First-principles data

harmonic transition-state theory on rev-vdW-DF2 gives H transfer from adsorbed COOH to the Mo/Si-terminated tetragonal MoSi2(110) surface to give CO2* and H* (remark: this method missed its lab check on barriers) a log10 of the forward rate constant in s⁻¹ (200 °C) of 6.3, a log10 of the forward rate constant in s⁻¹ (300 °C) of 7.6, a log10 of the forward rate constant in s⁻¹ (400 °C) of 8.5 and a log10 of the backward rate constant in s⁻¹ (300 °C, per site at unit coverages) of 3.3.
RPBE on rescaled r2SCAN geometries predicts that H trapped at a vacancy of Ru in RuSi (space group Pm-3m) (remark: not checked against measurements) has a log10 of the vacancies per host atom needed to trap half of the H (100 °C) of -12.6, a log10 of the vacancies per host atom needed to trap half of the H (400 °C) of -7.1 and a log10 of the vacancies per host atom needed to trap half of the H (800 °C) of -4.5.
DD-PBE0 on HSE06 geometries gives a substitutional copper atom in cubic diamond (carbon) (charge +1, spin 1, about C3v symmetry, nucleus: C with 3 C at 1.49 to 1.52 Å and 1 Cu at 1.79 Å, 1.79 Å from the atom with the most spin, mean of 3 alike) an isotropic ¹³C hyperfine coupling a of 25.0 MHz, an axial ¹³C hyperfine coupling b (A∥ = a + 2b) of 21.6 MHz and a net spin on the atom (in its Voronoi cell) of 0.346 electrons.
DFT (r2SCAN) gives monoclinic (P21/c) ZrO2 with La on 12.5% of the cation sites and compensating vacancies on 3.12% of the O sites, with the dopants clustered on neighbouring sites (stress-free, Zr28La4O62 cell) (remark: not checked against measurements; a more distorted form of the stress-free monoclinic phase is lower) a calculated band gap (counting any defect levels) of 4.3 eV.
LAK on r2SCAN geometries gives an O atom (bonded to 1 In, 1 Ga and 2 Zn; 3.00 Å from the defect) at an O vacancy (charge 0; the missing O was bonded to 2 In, 1 Ga and 1 Zn; nearest metals Ga at 1.7 Å, In at 2.1 Å, In at 2.4 Å, Zn at 2.7 Å and Zn at 2.9 Å) in amorphous oxide with a metal composition of In:Ga:Zn = 2:1:3 (remark: such values missed their lab check; a learned potential made the glass; it may ionize in a larger cell) a quadrupole coupling C_Q of ¹⁷O of -1.61 MHz.
DFT (r2SCAN) gives N_O in amorphous In-Ga-Zn-O (In:Ga:Zn = 10:1:1) (net charge 0, bond distances: N-Zn 1.99 Å, N-In 2.14/2.16 Å) (remark: a learned potential made the glass) a Bader charge of that N of -1.09 e.
RPBE on r2SCAN geometries gives Ru on Cu's site in CuAl2 (space group I4/mcm) (remark: not checked against measurements) a solution energy (against bulk Ru and bulk Cu) of -0.85 eV.
RPBE-D3//r2SCAN+rVV10 predicts that Ta(NtBu)(NEt2)3 adsorbed on bare Si(100), with buckled dimers (p(2×2)) (molecular adsorption, coverage 0.42 nm⁻²) (remark: the same calculation in r2SCAN+rVV10 missed its lab check; at best metastable, as a reacted form is lower in r2SCAN+rVV10) has an adsorption energy (negative if bound) of -2.65 eV.
r2SCAN-D4/SMD//B3LYP-D4 gives the H3PO4-induced splitting of the Si–N bond in a water-solvated silicon nitride cluster (Si(NHSiH3)2F-NHSiH3) (associative attack at 1 molar etchant, with 3 more water molecules included explicitly) (remark: this method missed its lab check) a Gibbs energy of the third transition state relative to the separated reactants (Si-N breaks, 25 °C) of 3.4 kJ/mol and a Gibbs energy of the product complex relative to the separated reactants (25 °C) of -38.2 kJ/mol.
r2SCAN+rVV10 on rescaled rev-vdW-DF2 geometries gives substitutional Zn at a site 4.5 Å below the Pd(111) surface (remark: the same calculation in rev-vdW-DF2 missed its lab check on pure metals) a substitution energy (Zn taken from solid Zn, Pd returned to solid Pd) of -1.59 eV.
TASK on r2SCAN geometries gives 4H-SiC (space group P6₃mc) with 1.56% of the C atoms replaced by Ge (7.6×10²⁰ cm⁻³) (ordered array of neutral impurities on quasi-cubic (k) sites, 4 nearest-neighbor Si, pure host's r2SCAN lattice, local symmetry 3m, spin-orbit coupling neglected) (remark: not checked against measurements; another form is close in energy, and other methods may prefer it) a band velocity relative to the undoped band's (corrected for the array's band folding, conduction band, at the level that one electron per dopant would reach) of 0.98, a spectral weight kept by the unfolded band (conduction band, at the level that one electron per dopant would reach) of 92 %, a share of the band on Ge (conduction band, at the level that one electron per dopant would reach) of 1.8 % and a share of the band on the replaced atom before doping (conduction band, at the level that one electron per dopant would reach) of 0.8 %.
DD-PBE0 gives nitrogen incorporated in place of oxygen in the amorphous InGaZnO4 network (oxygen position formerly bound to one zinc atom at 2.16 Å and three indium atoms at 2.06, 2.21 and 2.24 Å) (remark: a learned potential made the glass; not checked against measurements, and a related check on crystals missed; a single hole may be bound too weakly; one site in one model) a transition level below conduction band (+1/0) of 2.02 eV and a transition level above valence band (+1/0) of 1.49 eV.
rev-vdW-DF2 gives MoCl5 adsorbed on Ru(0001), with a quarter layer of O in hcp hollows (2×2) (coverage 0.99 per nm², intact) (remark: not checked against measurements; at best metastable, as a reacted form is lower in r2SCAN+rVV10) an adsorption energy (negative if bound) of -3.67 eV.
optB88-vdW//r2SCAN+rVV10 predicts that tricarbonyl(trimethylenemethane)ruthenium adsorbed on a full inhibitor layer of CF3COOH (bound by CF3COOH + OH* → C2O2F3* + H2O; 3.4 per nm²), less one molecule per cell, on amorphous SiO2 with 4.1 OH/nm² (supercell area of 1.45 nm²) (remark: not checked against measurements; one patch of a glass that a learned potential made; the slab has a lower form) has a molecular adsorption energy (negative if bound) of -0.80 eV.
rev-vdW-DF2//r2SCAN+rVV10 gives the reaction [C5H7O2]* + RuO4 → [C5H7O2]O2RuO2* at a full inhibitor layer of acetylacetone (enol) (bound by Hacac → C5H7O2* + ½ H2; 3.4 per nm²) on bare TiN(100) slab (supercell area of 1.78 nm²) (remark: not checked against measurements) a transition-state energy (relative to the separated reactants) of -0.13 eV and a reaction energy (from the separated reactants to the adsorbed products) of -1.42 eV.
transition-state theory on optB88-vdW//r2SCAN+rVV10 gives bis(cyclopentadienyl)dimethylhafnium adsorbed on a full inhibitor layer of bis(dimethylamino)dimethylsilane (bound by SiMe2(NMe2)2 + H* → SiC4H12N* + C2H7N; 1.7 per nm²), less one molecule per cell, on amorphous HfO2 with 6.7 OH/nm² (at a gas pressure of 10 Pa, in a 1.19 nm² simulation cell) (remark: not checked against measurements; one patch of a glass that a learned potential made; with estimated vibrations) a log10 of the equilibrium fractional coverage by the intact molecule, ignoring reactions (250 °C) of -1.7.